Calculated properties

When a surface Ta atom (bonded to 10 Ta, and to 2 C and Mo of the adsorbate; 0.1 Å above the adsorbate-free surface's top heavy atom) beside the adsorbed product of the step Mo(CO)6 → Mo(CO)5* + CO* on clean Ta(110) (coverage 0.81 per nm²) is calculated with r2SCAN+rVV10 (remark: the product may have lower forms), the Ta-Ta bond length (min) is 2.83 Å, the largest bonded Ta–Ta distance is 3.64 Å, the closest Ta–C contact distance to the adsorbate is 2.09 Å, the Ta-C bond length to adsorbate (max) is 2.45 Å and the d(Ta–Mo_ads) is 2.83 Å.